Computed values

At the TM level, NiAgPd2In2 (P3m1, No. 156) (+1% biaxial strain parallel to (11-20)) shows an electronic density of states near the Fermi level (within about 0.2 eV) of 0.457 states/eV per atom.
According to TASK, TiSHI (R3m, No. 160) has a m_h* (harmonic average over directions) of 1.079 mₑ and an optical transition energy (median) of 4.064 eV.
According to DFT (r2SCAN), MnAl2HfO6 (R3, No. 146) (remark: not the ground state) has a C44 of 90.15 GPa, a maximum spin magnetic moment on a single atom of 4.329 μ_B, a Hill-averaged Poisson ratio of 0.280, a longitudinal acoustic velocity (polycrystalline average) of 7.079 km s⁻¹, an aggregate shear-wave velocity V_S of 3.915 km s⁻¹ and an elastic Debye temperature θ_D of 604.9 K.
According to DFT (r2SCAN), Ta3W5 (R32, No. 155) has a mean atomic volume of 16.9 Å3/atom.
According to PET-MAD-S 1.6 (machine-learned potential), In2Al4As5Bi (P3m1) (remark: without LO-TO splitting) has a highest phonon wavenumber at q = 0 (without LO–TO splitting) of 376 cm-1.
According to HSE12s+SOC, RuPd3Ir2Si3 (Cm, No. 8) has an electronic density of states near the Fermi level (within about 0.4 eV) of 0.464 states/eV per atom.
At the DFT (r2SCAN) level, Ba5Hf4O13 (I4/mmm, No. 139) (+1% uniaxial strain parallel to [001]) shows a m_h* (harmonic average over directions) of 1.618 mₑ, an elastic strain energy of 1.008 meV atom⁻¹ and a uniaxial stress σ (positive in tension) of 2.273 GPa.
According to DFT (r2SCAN), Ti4Co3IrP4 (P-43m, No. 215) (remark: doubtful: two programs disagree under PBEsol) has an extinction coefficient k at 589 nm of 0.233.